With r2SCAN, we obtain for Cs2CaTa6Cl18 (R-3, No. 148) a ⟨q_Bader⟩(Cs) of 0.89 e, a ⟨q_Bader⟩(Ca) of 1.63 e, a ⟨q_Bader⟩(Ta) of 1.44 e and a ⟨q_Bader⟩(Cl) of -0.67 e.